SrAg2SiS4 (space group I222, no. 23) | MGGAC | orientationally averaged effective hole mass (harmonic average) 0.437 m0
Cs2PtH6 (space group Fm-3m, no. 225) | DFT (LDA) | mean atomic volume 18 Å³/atom
WMoRuPt (space group Pmmm, no. 47) | OFR2 | mean atomic volume 15 Å³/atom
ordered LiIn0.5Ga0.5Se2 (space group I-4, no. 82) | PET-OMat-S+D3(BJ) (machine-learned potential) | Voigt–Reuss–Hill shear modulus 15.95 GPa | E_VRH 42.00 GPa | second-order elastic constant C11 50.37 GPa | second-order elastic constant C12 29.00 GPa | second-order elastic constant C13 33.17 GPa | second-order elastic constant C33 53.57 GPa
Hf2Nb3N4 (space group P-3m1, no. 164) | DFT-PBEsol | E_form -1.4 eV/atom
ordered In0.5Ga0.5As (space group Cm, no. 8), +1.5% biaxial strain parallel to (001) | HISS | computed electronic band gap 1.0 eV [experiment: In0.5Ga0.5As (alloy, F-43m): band gap = 0.72 eV (polycrystal, 300 K, direct, n = 5e16 to 2.5e18 cm-3, photoconductivity)]
Al3As2Sb (space group P3m1, no. 156) | DFT (LDA) | computed smallest direct gap 0.592 eV
CuAlSe2 (space group P42/m), +2.25% biaxial strain in the (001) plane, other dimensions held | DFT-PBEsol | lowest optical phonon frequency at Γ (imaginary shown as negative) 42.04 cm^-1